DFT results

Within HSE06 on r²SCAN+rVV10 geometries, Lu-doped wurtzite Al<sub>0.83</sub>Sc<sub>0.17</sub>N with Lu on 2.08% of cation sites (stress-free, one quasi-random Al39Sc8LuN48 cell, uniform polarization reversal through the layered hexagonal structure) is found to have a calculated energy band gap (at the transition state) of 3.5 eV.
Within LDA on r²SCAN+rVV10 geometries, tetragonal (P4mm) PbZr<sub>0.5</sub>Ti<sub>0.5</sub>O<sub>3</sub>(001) sandwiched between short-circuited Al(001) electrodes (17 cation planes thick, ending in (Zr,Ti)O2, ordered alloy, fcc Al strained to fit the film, abrupt single-domain model) (remark: not checked against measurements; carriers spilled into the film in r2SCAN+rVV10, so barriers and fields reflect a pinned band edge, not the interface) is found to have a normal component of the electric field within the film (negative if directed against the polarisation) of 1.8 MV/cm.
the reaction Al(N(CH3)2)(hfac)* → Al(N(CH3)2)* + hfac* on Al-terminated θ-CuAl2(001) (hfac: hexafluoroacetylacetonate) was studied in rev-vdW-DF2 (remark: the barrier may be too low, as DFT didn't follow the whole path; the barrier may be far too high, as the path may not begin at the reactant's lowest pose), where its transition-state Al–O bond length for the bond being broken equals 2.64 Å, its magnitude of the imaginary frequency at the transition state in the rigid-slab approximation equals 82 cm^-1, its Bader charge on the adsorbate in the transition state (net) equals -2.81 e and its ΔE<sub>ZPE</sub>‡ for the forward reaction equals -0.05 eV.
An As<sub>i</sub> center in cubic Y<sub>2</sub>O<sub>3</sub> was studied in DD-RSH-CAM (remark: a lower state may be missing; the host's gap may be too wide; this method missed its lab check), where its (+1/+3) charge transition level above the VBM equals 4.12 eV, its (+1/+3) charge transition level below the CBM equals 2.96 eV, its (−1/+1) charge transition level above the VBM equals 4.42 eV, its (−1/+1) charge transition level below the CBM equals 2.66 eV, its (−3/−1) charge transition level above the VBM equals 5.09 eV and its (−3/−1) charge transition level below the CBM equals 1.99 eV.
Within r²SCAN+rVV10 on rev-vdW-DF2 geometries, an ordered monolayer of the phosphonic acid C11H23O3P (R-PO(OH)2 → RPO3H* + ½ H2, R = undec-10-enyl) on adsorbate-free Mo(110) surface (3.58 molecules per nm², 1 per cell) (remark: not checked against measurements) is found to have a monolayer formation energy per molecule from the uncoated substrate and the vapor (negative values favorable) of -3.70 eV and a work function Φ of the uncoated substrate of 4.76 eV.
one sodium atom on an unsupported 1T-TiS<sub>2</sub> monolayer with two sulfur vacancies, one on each side, at the closest possible distance (where it lands, in a periodic sheet of 46 atoms) was studied in r²SCAN+rVV10, where its E<sub>vac</sub> − E<sub>F</sub> on the atom's side equals 5.50 eV.
Within DFT-LDA, Y-doped monoclinic ZrO<sub>2</sub> (P21/c) with 6.25% of cation sites doped, charge-compensating O vacancies on 1.56% of O sites and uncompensated O vacancies on a further 3.12% (stress-free, one quasi-random Zr30Y2O61 cell) (remark: not checked against measurements) is found to have an energy above the polar orthorhombic phase (Pca2_1) of -17.2 meV per formula unit.
an isolated neutral Na–Hf atom pair (lowest electronic state found, relative to the separate atoms) was studied in scalar-relativistic Hartree-Fock (remark: not checked against measurements; lacks spin-orbit coupling, which matters here), where its interaction energy at a separation of 2.6 Å equals 0.842 eV and its interaction energy at a separation of 2.8 Å equals 0.488 eV.
polar orthorhombic (Pca21) HfO<sub>2</sub> with Al on 6.25% of the cation sites and compensating vacancies on 1.56% of the O sites (clamped to the polar phase's (111) plane at +1% biaxial strain, in its own lowest orientation, one quasi-random Hf30Al2O63 cell) was studied in DFT-LDA (remark: not checked against measurements), where its energy difference from the polar Pca2_1 film, E − E<sub>film</sub>(Pca2_1) equals 0.0 meV per formula unit.
Within scalar-relativistic CCSD(T), an isolated neutral S–Cu atom pair (lowest electronic state found, relative to the separate atoms) (remark: not checked against measurements) is found to have an interaction energy at a separation of 0.2 Å of 8811.8 eV, an interaction energy at a separation of 0.25 Å of 5505.9 eV, an interaction energy at a separation of 0.35 Å of 2404.7 eV, an interaction energy at a separation of 0.4 Å of 1668.9 eV, an interaction energy at a separation of 0.45 Å of 1201.2 eV and an interaction energy at a separation of 0.5 Å of 892.2 eV.
Within r²SCAN+rVV10//rev-vdW-DF2, the decomposition step of surface-bound cyclic CCHCHCHCH to cyclic CCCHCHCH plus adsorbed H on Al/Co-terminated CoAl(110) (remark: not checked against measurements; the slab's lower magnetic state isn't used) is found to have a ΔE<sub>rxn</sub> (species adsorbed separately) of -0.65 eV.
Within PBEsol + Boltzmann transport with a constant relaxation time, MoPt2Si3 (Pmc21) (r2SCAN structure, axes a < c < b) (remark: the same calculation in r2SCAN missed its lab check on Hall coefficients for a constant mean free path; so anisotropic that a polycrystal's value can lie far from the mean) is found to have an ordinary Hall coefficient for B ∥ a and ω<sub>cτ</sub> ≪ 1 at 295 K (R<sub>H</sub> < 0 for electrons) of -5.96 ×10⁻¹⁰ m³/C, an ordinary Hall effect (OHE) coefficient in a weak b-axis magnetic field at 295 K (negative for electrons) of 1.42 ×10⁻¹⁰ m³/C, a R<sub>H</sub> (ordinary, B → 0, B ∥ c, T = 295 K, negative if electron-like) of 1.10 ×10⁻¹⁰ m³/C and an orientation-averaged normal Hall coefficient at 295 K (low field, negative for n-type conduction) of -1.15 ×10⁻¹⁰ m³/C.
Within RPBE//PBE0-D3(BJ), the gas-phase reaction Al(dmap)Cl2 → Al(CH3N(CH2)CH3)Cl2 + CH3CHO (dmap: 1-dimethylamino-2-propoxide) (remark: the same calculation in ωB97M-V missed its lab check on main-group barriers) is found to have a one-step enthalpy of activation, 298 K of 219.0 kJ/mol.
An O atom (neighbours Zn at 1.91 Å (which has 4 O), Ga at 1.94 Å (4 O), Zn at 1.95 Å (4 O), Zn at 2.00 Å (3 O); 2.83 Å from the defect) at an O vacancy holding one H (charge +1; as H on metal; the missing O was bonded to 4 Zn; nearest metals Zn at 1.8 Å, Zn at 1.9 Å, Zn at 1.9 Å, Zn at 2.7 Å and Ga at 3.8 Å) in amorphous gallium zinc oxide with an atomic Ga:Zn ratio of 1:5 was studied in r²SCAN (remark: such values missed their lab check; a learned potential made the glass; the sign means little, as η is near 1), where its ¹⁷O NMR quadrupolar coupling parameter C_Q equals -2.05 MHz and its asymmetry parameter η of the electric field gradient tensor equals 0.97.
CF<sub>3</sub>C(O)<sub>2</sub>CHC(CF<sub>3</sub>)O(ads) → CHC(CF<sub>3</sub>)O(ads) + CF<sub>3</sub>C(O)O(ads) on Ir(111) was studied in RPBE//rev-vdW-DF2, where its barrier height from the adsorbed reactant to the transition state equals 0.11 eV.
Pb-doped Cu Σ5 (310)[001] symmetric tilt grain boundary (fcc) (substituting on the most compressed Cu site, one solute atom per 0.81 nm²) was studied in r²SCAN (remark: this method missed its lab check), where its impurity segregation energy with respect to the substitutional position in bulk Cu (negative = attractive) equals -0.61 eV.